Within LDA, TiYO3 [Pm-3m] is found to have a calculated bandgap energy of 0.00 eV. As measured, TiYO3 (orthorhombic perovskite, Pnma) has a band gap of 1.0 eV (Mott gap).